DFT results

According to PET-MAD-S 1.6 (machine-learned potential), CsLiI2 (space group P4/nmm, No. 129) has a C44 of 3.36 GPa and a Poisson's ratio (Hill) of 0.291.
According to PET-OMat-S (machine-learned potential), TaWV2C4 (space group P2/m, No. 10) has a lowest zone-center optical phonon frequency (negative if imaginary) of -148.3 cm⁻¹.
According to DFT-PBEsol, K2TeO4 (space group I4/mmm) has an electron effective mass m* of 0.64 mₑ.
According to r2SCAN+D3(BJ), Ga5As4Sb (space group Imm2) has an electron effective mass m* of 0.05 mₑ.
According to DFT (r2SCAN), AgAuZnGeSe4 (space group I-4, No. 82) has a D_calc of 6.390 g/cm3, a mean nearest-neighbor separation of 2.461 Å, an a-axis lattice constant of 5.964 Å, a c of 11.09 Å, an average distance d_avg from Ag to the 4 nearest atoms of 2.657 Å and an average distance d_avg from Au to the 4 nearest atoms of 2.600 Å.
At the DFT-PBEsol level, Ta2NbCN2 (space group Pm) shows a volume of 11.5 Å³ per atom.
At the MACE-MPA-0 (machine-learned potential) level, Cs2HgTe2 (space group I4/mmm, No. 139) (remark: doubtful: it relaxed to a cell whose proportions differ from the given one's by over 8%) shows a bulk modulus K of 8 GPa.
At the hybrid DFT (HSE06) level, Ba2ZrSnO6 (space group P4/mmm) shows a formation enthalpy of -2.90 eV per atom.
According to DFT (r2SCAN), Hf2Pd3Ag (space group P4mm, No. 99) (-0.5% axial strain in the [001] direction) has an average transverse strain of 0.156 %.
At the DFT-PBEsol level, BaCaN12 (space group Pm) shows a volume of 14.3 Å³ per atom.
At the B1WC level, gamma-Ge3N4 shows a theoretical direct band gap of 3.396 eV.
According to HSE12, MgCd3O4 (space group P-43m, No. 215) (-1.5% axial strain in the [110] direction) has a volume of 14.9 Å³ per atom.
At the DFT (r2SCAN) level, Ca2CuZn3 (space group R-3m, No. 166) shows a DOS within ~0.2 eV of EF of 0.502 states/eV per atom, an isotropically averaged Drude plasma energy of 5.834 eV, an unscreened plasma energy in the basal plane of 6.105 eV, an ωp ∥ c of 5.249 eV, a directionally averaged resistivity–mean free path product of 11.35 10⁻¹⁶ Ω m² and a basal-plane ρλ of 10.25 10⁻¹⁶ Ω m².
According to vdW-DF3-opt1, CsMg4PAs2 (space group P4/mmm, No. 123) ((100)-plane biaxial strain: -1%) has an energy relative to the unstrained structure of 1.218 meV per atom and a mean in-plane stress (negative in compression) of -0.751 GPa.
At the hybrid DFT (HSE06) level, ScInGa2N4 (space group P3m1, No. 156) shows a theoretical direct band gap of 2.226 eV.
According to optPBE-vdW, CdZnAlIn3O8 (space group R3m, No. 160) has a formation enthalpy of -1.82 eV per atom.